Calculated properties

Crystal & Symmetry & System & Method & Average nearest-neighbor distance ⟨dNN⟩ [angstrom] & Mean distance d_avg of the 8 nearest atoms from the Ti site [angstrom] \\
\hline
TiMo4 & R-3m & on the lattice of CrMo4 & r2SCAN & 2.654 & 2.699 \\